We ran optB88-vdW//rev-vdW-DF2 on the bimolecular surface reaction of MoOCl3 and AlH3 adsorbates to AlH3Cl and MoOCl2 adsorbates on the (110) face of molybdenum (remark: this method puts whole depositions too far uphill; a bond is so stretched that an adsorbate may be little more than its pieces) and found that its ΔE_rxn (species adsorbed separately) is 0.11 eV.

We ran ωB97M-V/SMD//B3LYP-D4 on the aqueous cleavage of the Si-Br bond of Si(SiH3)3-Br (a cluster model of silicon after a halogen's etch) by water (helped by NH4⁺) (plus 3 explicit H2O, etchant conc. 1 M, proceeding associatively) (remark: this method missed its lab check; the change with temperature is unreliable) and found that its overall free-energy barrier ΔG‡ (80 °C, largest climb from the reactants or any earlier minimum) is 45.8 kJ/mol and its log10 of the pseudo-first-order Eyring rate constant per bond in s⁻¹ at 80 °C and 1 mol/L etchant is 6.1.

We ran rev-vdW-DF2//r2SCAN+rVV10 on the reaction Ru(chd)(CO)3 → C9H7O3Ru* + H* (by C-H scission; Ru(chd)(CO)3 = tricarbonyl(1,3-cyclohexadiene)ruthenium) at a full inhibitor layer of acetic acid (bound by AcOH → C2H3O2* + ½ H2; 7.6 per nm²), less one molecule per cell, on bare Ru(0001) surface (lateral cell area: 1.57 nm²) (remark: not checked against measurements; a product has no bond to the surface, and might desorb) and found that its final-state energy with products adsorbed, relative to reactants at infinite separation is 0.52 eV.

We ran HSE06 on N occupying the oxygen site in amorphous 10:1:1 In-Ga-Zn oxide (O site, original bond lengths 1.86 Å (Ga) and 2.18, 2.24, 2.28 Å (In)) (remark: a learned potential made the glass; not checked against measurements, and a related check on crystals missed; one site in one model) and found that its energy of reaction of ½N2 with the oxygen vacancy of charge 0 to give a filled site of charge -1 (Fermi level at the bottom of the conduction band, negative if energetically favourable) is 0.04 eV and its energy of reaction of ½N2 with the oxygen vacancy of charge +2 to give a filled site of charge -1 (Fermi level at the bottom of the conduction band, negative if energetically favourable) is 0.43 eV.

We ran LAK on r2SCAN geometries on a Ga atom (neighbours O at 1.90, 1.90, 1.94, 1.95 and 2.00 Å; nearest metal Ga at 2.98 Å; 4.97 Å from the defect) at an O vacancy (charge +1; the missing O was bonded to 1 Ga and 2 Zn; nearest metals Ga at 1.9 Å, Zn at 2.3 Å, Zn at 2.5 Å, Ga at 3.3 Å and Ga at 3.5 Å) in amorphous oxide of Ga and Zn in the atomic ratio 5:1 (remark: a learned potential made the glass; this form is never the stable one in HSE06) and found that its site-projected s spin magnetisation (PAW sphere) is 0.004 electrons, its on-site p spin magnetisation within the PAW radius is 0.003 electrons and its d-projected spin population within the atomic PAW sphere is 0.001 electrons.

We ran r2SCAN on the inclusion of four hexagonally stacked layers on (111) in gallium phosphide in F-43m (for the pair of interfaces, repeat distance 50 Å) (remark: not checked against measurements) and found that its calculated bandgap of the fault-free crystal is 1.848 eV.

We ran PBE0-D3(BJ)/SMD//B3LYP-D4 on NH3-facilitated water attack on cluster-modeled SiO2 (Si(OH)2F-OSiH3) with Si-O bond rupture in an aqueous medium (plus 3 explicit H2O, etchant conc. 1 M, proceeding associatively) (remark: this method missed its lab check; the change with temperature is unreliable) and found that its log10 of the pseudo-first-order Eyring rate constant per bond in s⁻¹ at 80 °C and 1 mol/L etchant is 4.8.

When Sn incorporated on the As sublattice in c-boron arsenide (in the q = -1 charge state) is calculated with HSE06 (partly with r2SCAN force constants) + T-matrix (remark: not checked against measurements), the resonance frequency for phonon scattering is 4.0 THz.

When a regular Al-O bond near the interface of Al2O3 on As-terminated In0.5Ga0.5As(001) (1.0 Å into the amorphous Al2O3 from interface 1, the upper As-terminated (001) face of In0.5Ga0.5As against Al2O3, total charge 0, reaction: Al-O + HF → Al-F + H-O) is calculated with r2SCAN + harmonic transition-state theory (remark: one path at one site in one model; the bonds that change differ from those named; only H's modes are counted, with one too many at the saddle; no tunnelling; not checked against measurements), the KIE (kH/kD) of the forward reaction at 125 °C is 1.9, the KIE (kH/kD) of the forward reaction at 400 °C is 1.4, the reverse H/D kinetic isotope effect at 125 °C is 2.5 and the reverse H/D kinetic isotope effect at 400 °C is 1.6.

We ran B2GP-PLYP-D3(BJ)//ωB97X-D3(BJ) on dissociative electron attachment to gas-phase AlOI yielding AlI⁻ + O (remark: not checked against measurements) and found that its 0 K thermochemical threshold energy is 4.07 eV.

We ran ωB97X-D3(BJ) on the gas-phase reaction Si(CH3)3(NHSi(CH3)3) + Si(NH2)4 → Si(CH3)3(NHSi(NH2)3) + Si(CH3)3(NH2) (second reactant: a molecular model of an amino group; surface modeled: silicon nitride) and found that its length of the reacting Si–N bond in the first reactant is 1.73 angstrom, its MBO of the reacting Si–N bond in reactant 1 is 1.08, its net atomic charge on the first reactant's reaction-site Si from Hirshfeld population analysis is 0.42 e, its length of the reacting H–N bond in the second reactant is 1.01 angstrom and its H-N Mayer BO (reacting bond, reactant 2) is 0.95.

We ran HSE06 on r2SCAN+rVV10 geometries on a free-standing (100) film of 6 cation layers cut from polar orthorhombic (Pca21) ZrO2 (polar axis c, with 1 × (O replaced by 2 Cl) on each face per 26 Å² cell) (remark: not checked against measurements) and found that its surface energy σ (mean of both faces, relative to the crystal and free HCl and H2O at 0 K) is 0.94 J/m2, its energy with respect to the bulk monoclinic (P21/c) phase and isolated HCl and H2O molecules at 0 K is 313.1 meV per cation, its bulk energy of the parent phase with respect to monoclinic P21/c bulk is 62.7 meV per cation, its formation energy of the Cl-substituted slab from the clean slab and HCl with loss of H2O, per O replaced by 2 Cl (negative if favourable) is -0.704 eV, its abs. face-to-face vacuum-level offset is 0.00 eV and its ionisation energy change ΔIE from the bare film (bulk band-edge reference, two-face average) is 0.73 eV.

When an O vacancy with 2 N in place of 2 O beside it (charge 0; 1.3 Å into the amorphous Al2O3 from the interface; nearest its centre are Al at 1.3 Å, N at 1.3 Å and N at 1.8 Å) in a stack of amorphous Al2O3 film on amorphous InGaZn4O7 is calculated with PBEsol on HSE06 geometries (remark: atoms' shifts narrowly missed their lab check; one small model of the interface; includes a wider rearrangement of the stack; atoms move off their sites), the defect-induced initial-state Zn 2p core-level shift for one atom 3.3 Å from the defect center is 0.58 eV, the defect-induced initial-state Al 2p core-level shift for one atom 3.6 Å from the defect center is -0.59 eV, the defect-induced initial-state O 1s core-level shift for one atom 3.6 Å from the defect center is -0.79 eV, the defect-induced initial-state O 1s core-level shift for one atom 4.2 Å from the defect center is -0.51 eV, the defect-induced initial-state Al 2p core-level shift for one atom 4.3 Å from the defect center is -0.53 eV and the defect-induced initial-state O 1s core-level shift for one atom 4.5 Å from the defect center is -0.84 eV.

When an oxygen divacancy (V_O–V_O) in β-gallium oxide (first O site 3-coordinate by Ga, mean 1.87 Å, second O site 3-coordinate by Ga, mean 1.87 Å, spin-only moments 1 μB (charge +1) and 0 μB (charge 0), charge +1 in a higher-lying local minimum) is calculated with HSE06 (remark: one charge is never the lowest (negative U); the carrier changes its orbital on the way; the host also self-traps holes; such barriers missed their lab check, and real ones can be far lower), the Marcus barrier for hole capture in charge state 0 is 0.08 eV.

When a Si atom (bonded to 4 Br) of intact adsorbed SiBr4 on clean RuAl(110) surface (θ = 1.00 nm⁻²) is calculated with r2SCAN+rVV10 (remark: at best metastable, as a reacted form is lower), the shortest Si–Br bond length is 2.20 angstrom, the maximum Si–Br bond length is 2.24 angstrom and the vertical position with respect to the top non-H surface atom prior to adsorption is 3.7 angstrom.

When an In atom (bonded to 5 O; to 6 O without the defect; 2.37 Å from the defect) at an O vacancy (charge 0; the missing O was bonded to 4 In; nearest metals In at 1.7 Å, In at 2.1 Å, In at 2.2 Å, In at 2.4 Å and Ga at 3.4 Å) in amorphous mixed oxide of indium, gallium and zinc in the atomic proportions 3:1:2 is calculated with r2SCAN (remark: such values missed their lab check, which had only other elements; a learned potential made the glass; includes a lasting rearrangement of the glass), the C_Q(¹¹⁵In) is 165 MHz and the asymmetry ηQ of the quadrupole coupling tensor is 0.83.